Calculations on Cs3AgMoWO8 (space group P3m1) with mTASK (remark: doubtful) yield an electron effective mass of 5.74 m₀.
With DFT-LDA, we obtain for sphalerite-type cadmium selenide (-1% biaxial strain parallel to (110)) an energy relative to the unstrained structure of 1.562 meV per atom and an average in-plane normal stress (+ tensile, − compressive) of -0.837 GPa.
Calculations on Al2HfO5 (space group C2/c) with DFT (PBEsol) (remark: without LO-TO splitting) yield an ω_max(Γ) of 798 cm⁻¹.
Calculations on Au2AgZn (space group P4/mmm) with r2SCAN+SOC yield a V/N of 16.4 A^3/atom.
With PET-OMAD-S (machine-learned potential), we obtain for AuScS2 (space group R-3m) a V/N of 21.9 A^3/atom.
With DFT (PBEsol), we obtain for ε1-copper germanide (+0.75% biaxial strain parallel to (001)) a V/N of 12.3 A^3/atom.
With evGW0@r2SCAN, we obtain for lithium tetraselenophosphate (space group Pmn21) (at a pressure of 6 GPa) a calculated energy band gap of 3.59 eV.
Calculations on MgZn3Te4 (space group Pmm2) with r2SCAN meta-GGA (remark: without LO-TO splitting) yield an ω_max(Γ) of 271 cm⁻¹.
Calculations on CaCoF6 (space group R-3m) with DFT (PBEsol) yield a net spin moment of 0.12 μB per atom.
With DFT (PBEsol), we obtain for Y4Ga2N (space group I4/mmm) a cell length a of 4.613 angstrom, a lattice constant c of 14.84 angstrom, a density of 5.354 g/cm3 and a mean nearest-neighbour (NN) spacing of 2.546 angstrom.
In the lab, unstrained CoFe (CuZn type, Pm-3m) shows an ordered moment of 3 μB (for Fe, ordered state). With r2SCAN meta-GGA, we obtain for B2 CoFe (space group Pm-3m) (-1% biaxial strain in the (111) plane) an electronic density of states near the Fermi level (within about 0.2 eV) of 0.355 states/eV per atom, an avg. Fermi velocity v_F of 6.470 10⁵ m/s, a spin polarisation near the Fermi level of -27.71 %, a largest single-site spin moment (m_max) of 3.079 μ_B, an energy relative to the unstrained structure of 3.290 meV per atom and an average in-plane normal stress (+ tensile, − compressive) of -4.700 GPa.
Calculations on SrZnInAl2 (space group Imm2) (lattice parameters set to SrZnInGa2 values) with HISS yield a calculated energy band gap of 0.00 eV.